Calculated properties

With GGA-PBEsol, we obtain for a neutral Pt-on-Bi antisite in BiPtBa (#187) (24-atom cell) a mean density of states in a window of roughly ±0.4 eV centred on EF of 0.645 states/eV per atom. With DFT-LDA, we obtain for the neutral Sc self-interstitial in Al4Ti2Sc (#139) (28-atom cell) a mean density of states in a window of roughly ±0.4 eV centred on EF of 0.825 states/eV per atom. Calculations on alpha-AuTi with PBEsol+SOC yield a mean density of states in a window of roughly ±0.4 eV centred on EF of 0.601 states/eV per atom. With LDA+SOC, we obtain for PuZnGa (Imma) a mean density of states in a window of roughly ±0.4 eV centred on EF of 1.642 states/eV per atom, a max. atomic spin moment ms of 4.485 μB and a maximum absolute site-resolved orbital moment m_orb of 2.031 μB. Calculations on a neutral Ti vacancy in Co3Ru3WTi (#99) (32-atom cell) with GGA-PBEsol yield a mean density of states in a window of roughly ±0.4 eV centred on EF of 1.214 states/eV per atom. Calculations on Al8Mn5 (#160) with DFT-LDA yield a mean density of states in a window of roughly ±0.4 eV centred on EF of 0.730 states/eV per atom. With HSE06 hybrid DFT, we obtain for a neutral Cu vacancy in CuCo2Y5 (#69) (32-atom cell) a mean density of states in a window of roughly ±0.4 eV centred on EF of 0.783 states/eV per atom. Calculations on an Y substitutional on Sn in alpha-stannous oxide (#129) (1 in 16) with vdW-DF3-opt1 yield a mean density of states in a window of roughly ±0.4 eV centred on EF of 0.114 states/eV per atom.